DFT results

crystal  symmetry  method  ΔE relative to P63mc [meV/atom]
SiC  P3m1, #156  CHGNet 0.3.0 (machine-learned potential)  0.13